Calculated properties

With GFN1-xTB (tight binding), we obtain for an ultrathin sheet of ordered W$_{0.5}$Mo$_{0.5}$Se$_{2}$ a lowest Γ-point phonon frequency excluding acoustic modes (imaginary reported as negative) of 88.44 cm⁻¹.

With MACE-MPA-0 (machine-learned potential), we obtain for Ag1 In3 O2 in R-3m, no. 166 a lowest Γ-point phonon frequency excluding acoustic modes (imaginary reported as negative) of -69.12 cm⁻¹.

With PET-OMat-S (machine-learned potential), we obtain for Fe1 La2 O6 Ti1 in P4/mmm, no. 123 a lowest Γ-point phonon frequency excluding acoustic modes (imaginary reported as negative) of -74.45 cm⁻¹.

Calculations on ordered Ta$_{0.2}$Nb$_{0.8}$N in R-3m, no. 166 with PET-OMAD-S (machine-learned potential) yield a lowest Γ-point phonon frequency excluding acoustic modes (imaginary reported as negative) of 83.41 cm⁻¹.

With SevenNet-l3i5 (machine-learned potential), we obtain for Co1 Cu3 Mn1 Pd3 in P-4m2, no. 115 a lowest Γ-point phonon frequency excluding acoustic modes (imaginary reported as negative) of 77.16 cm⁻¹.

Calculations on Ca1 P2 Pd2 in I4/mmm, no. 139 with optB88-vdW yield a lowest Γ-point phonon frequency excluding acoustic modes (imaginary reported as negative) of 68.65 cm⁻¹.

Calculations on SnSi7 in P-43m (-1% biaxial strain in the (001) plane) with DFT-PBE yield a lowest Γ-point phonon frequency excluding acoustic modes (imaginary reported as negative) of 93.83 cm⁻¹.

Calculations on Ga1 Rb1 Te2 in P6$_{3}$/mmc, no. 194 with DFT-PBEsol yield a lowest Γ-point phonon frequency excluding acoustic modes (imaginary reported as negative) of 25.87 cm⁻¹.